Simulation summary

amorphous form of In2O3, O atom (bonded to 4 In; 3.98 Å from the defect) (the higher in coupling of 2 such) at an O vacancy holding one H (charge +1; as H on metal; the missing O was bonded to 3 In; nearest metals In at 2.3 Å, In at 2.7 Å, In at 2.8 Å, In at 2.8 Å and In at 3.6 Å) | LAK on r2SCAN geometries (remark: such values missed their lab check; a learned potential made the glass) | C_Q (e²qQ/h) of ¹⁷O: 1.58 MHz
the aqueous cleavage of the Si-N bond of Si(OSiH3)2(OH)-NHSiH3 (a cluster model of silicon oxynitride) by HF with H3O⁺, 3 further explicit waters, etchant at 1 mol/L, its parts already together, associative path | LC-ωPBE-D3(BJ)/SMD//B3LYP-D4 (remark: this method missed its lab check; ωB97M-V's Si-N barriers are far below those from measured etch rates) | effective activation Gibbs energy at 25 °C (maximum rise above the lowest preceding minimum, reactants included): 32.1 kJ mol⁻¹ | common logarithm of the transition-state theory (TST) rate per bond per second with 1 molar pre-associated etchant at 25 °C: 7.2
AlH3(ads) → AlH2(ads) + H(ads) on the W(110) surface | rev-vdW-DF2 (remark: this method missed its lab check) | forward barrier Ea,fwd, referenced to the adsorbed reactant: 0.03 eV | TS energy vs. gas-phase reactant: -3.46 eV
Si0.5Ge0.5(100)-(2×1) with its dimer atoms each bearing one H, etch step F2(g) → 2 F (together on the site's own Si), with the surface's Ge-Si and Si-H parted (the first reaction of F2 near the Si-Ge dimer bond of (*Ge)2(*GeH)SiH), Ge site with initial d(Ge–H) = 1.54 Å and d(Ge–Si) = 2.40, 2.41, 2.44 Å, 1.22 nm² supercell | RPBE//r2SCAN+rVV10 (remark: not checked against measurements; one random arrangement of the alloy; other bonds change too) | energy change from the separated reactants to the product: -6.42 eV
the reaction cyclo[C(CHCH3)CHCHCHCH]* → CH3CHC(CH)CHCHCH* on Si-terminated CoSi2(111) | rev-vdW-DF2 (remark: not checked against measurements) | reaction energy E_rxn, non-interacting separate adsorbates: 0.14 eV
silicon dangling bond (three carbon neighbors) with added fluorine near the interface between Al2O3 and the (0001) face of 4H-SiC, 4H-SiC(0001) Si-face/Al2O3, interface no. 1, 0.9 Å on the semiconductor side | HISS (remark: one site in one model; the site was built around H, so may be tight; a lower structure may be missing; not checked against measurements) | reaction energy ΔE for passivation with F2 molecules as the atom reservoir (ΔE < 0 if exothermic, EF at midgap in 4H-SiC): -5.91 eV | passivation reaction energy (negative if exothermic) from HF, releasing 1/2 H2 (Fermi level at mid-gap of 4H-SiC): -2.87 eV
near-interface Si dangling bond (back bonds: 2 Si, 1 O) in a HfO2/SiO2/Si(001) stack, 0.5 Å into the Si from interface 4, the lower (001) face of Si against SiO2, total charge 0, reaction: Si-H + HCl → Si-Cl + H2 | RPBE + transition-state theory with a kT/h prefactor (remark: one path at one site in one model; not checked against measurements) | log10 of the ZPE-corrected forward rate constant in s⁻¹ at 125 °C: 3.0 | log10 of the ZPE-corrected forward rate constant in s⁻¹ at 400 °C: 7.3 | base-10 logarithm of the reverse rate constant (s⁻¹) including zero-point energy at 125 °C: -1.9 | base-10 logarithm of the reverse rate constant (s⁻¹) including zero-point energy at 400 °C: 4.4
rutile germanium dioxide, vacancy–vacancy complex (Vac_Ge–Vac_O), lowest-energy structure taken separately for each charge | DD-r2SCAN (remark: the supercell may bias an open shell's anisotropy; not checked against measurements) | dΔE_f/dε for (001) in-plane biaxial strain (positive in tension), q = -1, εF = 0 at the VBM: -199 meV/% | dE_f/dε for uniaxial stress ∥ [100] (ε > 0 in tension, q = -1, EF = E_VBM, min. over orientations): -62 meV/% | max. dE_f/dε over orientations (uniaxial stress ∥ [100], tensile ε > 0, q = -1, EF = E_VBM): -42 meV/%
gaseous NiCl(py), name: chloro(pyridine)nickel | ωB97M-V//ωB97X-D3(BJ) (remark: not checked against measurements; an electronic state is unsure; spin-contaminated) | AEA: 0.96 eV
gaseous AlH(OH)⁻, singlet, anion of: hydrido(hydroxo)aluminium | ωB97X-D3(BJ) | Hirshfeld charge q(Al): -0.31 e | Hirshfeld charge of the lone H atom attached to the central Al atom: -0.30 e | Hirshfeld (stockholder) charge of coordinated OH: -0.39 e
H/Si(111) at a coverage of one H on every top-layer Si atom, etch step (*Si)Si(OH)3 + HF(g) → *SiH + SiF(OH)3(g) (HF breaking the last Si-Si back bond), in-plane cell area of 1.15 nm² | transition-state theory on RPBE//r2SCAN+rVV10 (remark: r2SCAN+rVV10 missed its lab check on barriers) | common logarithm of the rate in s⁻¹ per empty site for crossing the barrier from the gas at 1 Torr and 25 °C: -20.4 | common logarithm of the rate in s⁻¹ per empty site for crossing the barrier from the gas at 1 Torr and 250 °C: -10.8 | common logarithm of the rate in s⁻¹ per empty site for crossing the barrier from the gas at 1 Torr and 600 °C: -5.7 | log10 of the forward rate constant (s⁻¹) at 25 °C, starting from the adsorbed reactant: -14.0 | log10 of the forward rate constant (s⁻¹) at 250 °C, starting from the adsorbed reactant: -2.9
a shorted capacitor of wurtzite Al0.67Sc0.33N (0001) between Al(111) electrodes, 8 cation planes thick, ordered alloy with zigzag chains of the rarer cation, fcc Al strained to fit the film, abrupt single-domain model, with 1/3 H added for each outermost cation at its top interface, polarized away from the top interface | PBEsol with a finer k-mesh on r2SCAN+rVV10 geometries (remark: not checked against measurements; an electrode reconstructed; an electrode reconstructed in the reference capacitor; includes any change in the interface's reconstruction) | energy change from the stoichiometric interface (relative to H2 at 0 K, uncorrected): 0.07 eV per H added
tantalum (space group Im-3m, No. 229), substitutional Li on the Ta site at the maximum of the generalized stacking fault energy (GSFE) curve for 1/2[1-11] slip on the (110) plane | PBEsol on r2SCAN geometries (remark: not checked against measurements) | ΔE_seg (site adjacent to the fault plane, nearest position, negative = segregation favored): -0.191 eV
single Rh adatom at an A-type step on Rh(111) with 50% Mg in the edge row, at every other site | transition-state theory on PBEsol (remark: the same calculation in r2SCAN+rVV10 missed its lab check on barriers; the adatom is metastable, as it's lower once it enters or rearranges the surface; the added element's arrangement is assumed) | hop frequency per pathway on the terrace at 25 °C: 1.5e+09 s⁻¹ | hop frequency per pathway on the terrace at 100 °C: 6.6e+09 s⁻¹ | hop frequency per pathway on the terrace at 250 °C: 3.5e+10 s⁻¹ | hop frequency per pathway on the terrace at 400 °C: 8.9e+10 s⁻¹
gas-phase ion-pair formation e⁻ + PEt → P⁻ + C2H5⁺ + e⁻ | B2GP-PLYP-D3(BJ)//ωB97X-D3(BJ) (remark: not checked against measurements) | Eth (thermochemical, 0 K): 9.96 eV
clean Ru(0001), tricarbonyl(2,3-dimethylbutadiene)ruthenium adsorbed on a full inhibitor layer of 3-hexyne (bound by hexyne → C6H9* + ½ H2; 3.2 per nm²), less one molecule per cell,, supercell area of 1.57 nm² | optB88-vdW//r2SCAN+rVV10 (remark: not checked against measurements; the adsorbed precursor has a lower state, perhaps behind a barrier) | molecular E_ads, negative for exothermic adsorption: -0.67 eV